First-principles data

When the step SiH3N(CH3)2* → N(CH3)2* + SiH3* on the tetragonal polymorph of MoSi2, (110) facet, Mo/Si-terminated is calculated with rev-vdW-DF2, the N-Si distance in the transition state (breaking bond) is 2.58 Å, the magnitude of the transition state's imaginary frequency (rigid slab) is 183 cm-1, the net Bader charge on the adsorbate in the transition state is -0.52 e and the zero-point correction to the forward barrier is -0.03 eV.
When the SiF3N(CH3)2* fragmentation step giving N(CH3)2* + SiF3* on a Ti5Si3(0001) slab with an Si/Ti mixed termination is calculated with rev-vdW-DF2 (remark: the program warned about an electronic state), the N-Si distance in the transition state (breaking bond) is 3.08 Å, the magnitude of the transition state's imaginary frequency (rigid slab) is 74 cm-1, the net Bader charge on the adsorbate in the transition state is -1.29 e and the zero-point correction to the forward barrier is -0.05 eV.